| Crystal | System | Functional | Remark | TS bond length of the reacting C–H pair [Å] | TS bond length of the reacting H–W pair [Å] | TS bond length of the reacting C–W pair [Å] |
|---|---|---|---|---|---|---|
| bare (110) face of tungsten | reaction HfCpCl3 → C5H4Cl3Hf* + H* (by C-H scission; HfCpCl3 = trichloro(cyclopentadienyl)hafnium) at a full inhibitor layer of butanethiol (bound by BuSH → C4H9* + S* + ½ H2; 2.7 per nm²), surface cell area 1.48 nm² | r2SCAN+rVV10 | the inhibitors move aside, over an unknown barrier | 1.53 | 1.82 | 2.29 |